DFT results

Calculations on a neutral Sr-on-Te antisite in SrGa2Se2Te2 (Cccm) (28-atom cell, from the pure elements) with PET-OMat-S (machine-learned potential) yield a formation energy of 0.75 eV. Calculations on Au substituting for Ir in Y2IrRh (Fm-3m) (1 in 8) with r2SCAN meta-GGA yield a density of states within about 0.4 eV of the Fermi level of 0.411 states/eV per atom. With TASK, we obtain for a 2D sheet of Pt3TiTeSe7 (Cm) (2 ML) (remark: doubtful) an ionization potential of 5.52 eV. Calculations on Sc4Pd2AgIn intermetallic (C2/m) with SevenNet-l3i5 (machine-learned potential) yield a volume of 19.9 Å³/atom. Calculations on substitutional lanthanum on the calcium site (LaCa) in CaRhAl5 intermetallic (P4/mmm) (substitution level 1/4) with HSE06 hybrid DFT yield a density of states within about 0.4 eV of the Fermi level of 0.264 states/eV per atom. With vdW-DF2, we obtain for SiO2 (C2/m) (remark: doubtful: it includes the strain energy of another functional's geometry) a formation energy of -2.92 eV/atom. As measured, SiO2 (α-quartz, P3121) has a formation enthalpy of -217 kcal/mol (298 K). With rev-vdW-DF2, we obtain for substitutional lithium on the zinc site (LiZn) in HfIr2Zn intermetallic (Fm-3m) (substitution level 1/8) (remark: doubtful) a density of states within about 0.4 eV of the Fermi level of 0.189 states/eV per atom. With HSE06 hybrid DFT, we obtain for substitutional copper on the zinc site (CuZn) (site 1 of 2) in cadmium zinc selenide (Cd2Zn3Se5) (I-4m2) (substitution level 1/9) (remark: doubtful: it includes the strain energy of another functional's geometry) a substitution energy of 2.11 eV.